Within HSE06 ΔSCF on r2SCAN+rVV10 geometries, a surface Hf atom (bonded to 5 O and N, and to As of the adsorbate; 1.3 Å below the adsorbate-free surface's top heavy atom) beside intact adsorbed AsH3 on aminated monoclinic HfO₂(001) with 3.8 × 10¹⁴ cm⁻² bridging NH₂ and 3.8 × 10¹⁴ cm⁻² bridging OH (surface coverage 0.95 nm⁻²) (remark: its lab check passed, but had no case like this; the surface is metastable, as it has a lower form; its calibration, in a metal, may not carry over; less sure for a transition metal in a compound) is found to have a BE(Hf 4f7/2) relative to E_vac of the surface prior to adsorption (single-line experimental calibration) of 20.54 eV.